Simulation summary

formula; case; theory; remark; Mo 3d5/2 binding energy (referenced to the Fermi level, calibrated to one measured line) [eV]; Mo 3d5/2 binding energy shift relative to the substrate peak [eV]; Mo 3d5/2 CLS in the initial-state approximation, relative to the substrate peak [eV]; screening component of the substrate-referenced molybdenum 3d5/2 binding-energy shift [eV]
bare Mo(110) surface; "surface Mo atom (bonded to 10 Mo, and to Cl and W of the adsorbate; 0.1 Å above the adsorbate-free surface's top heavy atom) beside the adsorbed product of the step WCl5 → WCl4* + Cl*, at a coverage of 0.89/nm²"; r2SCAN ΔSCF on r2SCAN+rVV10 geometries; "its lab check passed, but had no case like this; the product may have lower forms"; 227.86; -0.03; 0.11; -0.14